Calculated properties

With r2SCAN meta-GGA, we obtain for Ag2 S2 Se2 Si1 Sr1 [C2] (remark: signs depend on the cell's orientation) a nonlinear optical coefficient d22 of -9.93 pm/V, a nonlinear optical coefficient d16 of -5.25 pm/V, a nonlinear optical coefficient d23 of 3.47 pm/V and a nonlinear optical coefficient d14 of -1.70 pm/V.
With r2SCAN meta-GGA, we obtain for Ba3SrCa2W2O12 [P1] (remark: signs depend on the cell's orientation) a nonlinear optical coefficient d33 of -0.63 pm/V, a nonlinear optical coefficient d16 of -0.37 pm/V, a nonlinear optical coefficient d32 of 0.27 pm/V, a nonlinear optical coefficient d22 of 0.24 pm/V, a nonlinear optical coefficient d31 of 0.18 pm/V and a nonlinear optical coefficient d12 of 0.18 pm/V.
With r2SCAN meta-GGA, we obtain for Al2 Ga3 P3 S3 [Pmm2] (remark: signs depend on the cell's orientation) a nonlinear optical coefficient d31 of -20.2 pm/V, a nonlinear optical coefficient d32 of 18.0 pm/V and a nonlinear optical coefficient d33 of -5.34 pm/V.
Calculations on Ag1 Ga1 O2 [R3m] with r2SCAN meta-GGA (remark: signs depend on the cell's orientation) yield a nonlinear optical coefficient d33 of -30.3 pm/V, a nonlinear optical coefficient d31 of -13.4 pm/V and a nonlinear optical coefficient d22 of -5.74 pm/V.
Calculations on Cu3 Nb1 Se3 Te1 [R3m] with r2SCAN meta-GGA (remark: signs depend on the cell's orientation) yield a nonlinear optical coefficient d33 of 21.6 pm/V, a nonlinear optical coefficient d31 of -13.6 pm/V and a nonlinear optical coefficient d22 of -5.38 pm/V.
With r2SCAN meta-GGA, we obtain for Ag1 Al1 Ge1 Se4 [I-4] (remark: signs depend on the cell's orientation) a nonlinear optical coefficient d14 of 40.9 pm/V and a nonlinear optical coefficient d31 of -1.38 pm/V.
With r2SCAN meta-GGA, we obtain for O8 Si1 Sn6 [P6₃mc] (remark: signs depend on the cell's orientation) a nonlinear optical coefficient d33 of -7.60 pm/V and a nonlinear optical coefficient d31 of 2.95 pm/V.
With r2SCAN meta-GGA, we obtain for Be1 Cd1 Te2 [I-42d] (remark: signs depend on the cell's orientation) a nonlinear optical coefficient d14 of 32.3 pm/V.